{"formula": "Cd2HgZnS4", "sg": "Pmm2", "xc": "HSE06", "calculated electronic band gap [eV]": 1.73}
{"formula": "tetragonal hafnium ruthenium arsenide HfRu₂As₂", "sg": "I4/mmm, No. 139", "case": "on the lattice of HfRu2P2", "xc": "HSE06", "calculated electronic band gap [eV]": 0.00}
{"formula": "orthorhombic intermetallic ScMgLa₂", "sg": "Pmm2, No. 25", "xc": "r2SCAN", "calculated electronic band gap [eV]": 0.00}
{"formula": "monoclinic intermetallic Sc₂HfIr₃", "sg": "P2/m, No. 10", "xc": "LDA", "calculated electronic band gap [eV]": 0.00}